Simulation summary

Calculations on monoclinic Cd6MgMnS4Se4 [No. 10] with PBEsol yield a volume of 20.4 Å³/atom. With EAM (force field), we obtain for Co3Pt2Cu7 [P2/m] a shear modulus (Hill average) of 57.18 GPa, a Young's modulus (Hill average) of 153.3 GPa, a highest zone-centre vibration of the computed cell of 289.6 cm⁻¹, an energy of mixing from Co5Cu7 and Pt5Cu7 in the Cmmm structure of -22.74 meV/atom, a Poisson's ratio (Hill average) of 0.341 and a longitudinal speed of sound in a polycrystal of 4.438 km/s.